Calculated properties

Q: What does PBEsol+U give for Ca$_{2}$NiO$_{4}$ (space group Fd$\bar{3}$m) (on the lattice of Sr2NiO4)?
A: The largest spin moment on one atom is 2.033 μB.

Task: estimate the rev-vdW-DF2 result for CrMn$_{2}$I$_{6}$ (space group C2/m).
Answer: largest spin moment on one atom 4.329 μB

Q: What does r2SCAN+SOC give for BeMnO$_{2}$ (space group I$\bar{4}$2d) (remark: not the ground state)?
A: The largest spin moment on one atom is 4.458 μB and the largest orbital moment on one atom, in size is 0.000 μB.

Task: estimate the DFT-HSE06 result for RhCoPtAl (space group Pmmm) (spins up-up-down).
Answer: largest spin moment on one atom 2.339 μB

Q: What does DFT-HSE06 give for a 2D form of CrAsS$_{4}$ (on the lattice of CrPS4)?
A: The largest spin moment on one atom is 2.992 μB.

Q: What does HISS give for CrGa (space group Fd$\bar{3}$m) (on the lattice of CrAl)?
A: The largest spin moment on one atom is 4.018 μB.

Q: What does MS-B86bl give for IrPt$_{4}$Ag$_{3}$ (space group P3m1) (remark: doubtful)?
A: The largest spin moment on one atom is 0.153 μB.

Task: estimate the DFT-HSE06 result for GdOCl (space group P4/nmm) (+3% uniaxial strain along [001]).
Answer: largest spin moment on one atom 6.847 μB

Q: What does DFT-HSE06 give for gamma-MnS (space group P6$_{3}$mc) (at 3 GPa) (remark: not the ground state)?
A: The largest spin moment on one atom is 4.490 μB.
In the lab, MnS (wurtzite, P63mc) at ambient pressure shows an ordered moment of 5 μB (for Mn).

Task: estimate the DFT-PBEsol result for Mg$_{2}$Sc$_{2}$Co (space group I4/mmm) (remark: doubtful: the k-mesh, or the interpolation on it, may be too coarse).
Answer: largest spin moment on one atom 0.651 μB

Task: estimate the HSE03 result for CsKUBr$_{6}$ (space group F$\bar{4}$3m) (+1% biaxial strain in the (111) plane) (remark: doubtful: the cells may be in different spin or electronic states, so their differences needn't come from the stated change).
Answer: largest spin moment on one atom 2.043 μB

Q: What does MGGAC give for CuCoF$_{4}$ (space group Immm)?
A: The largest spin moment on one atom is 2.871 μB.